Formula; Space group; System; Method; Remark; ⁹¹Zr isotropic hyperfine coupling constant [MHz]
monoclinic ZrO2; P2_1/c; point defect Cl_{O}, charge +2, spin 1/2, on the O site with 3 Zr at a mean 2.09 Å, about C1 symmetry, nucleus: Zr with 6 O at 2.02 to 2.33 Å and 1 Cl at 2.45 Å, 2.33 Å from the atom with the most spin; HSE06; "this charge is never the stable one; the isotropic part is numerically unsure by about 3 MHz; the isotropic part lacks core polarization"; 6.59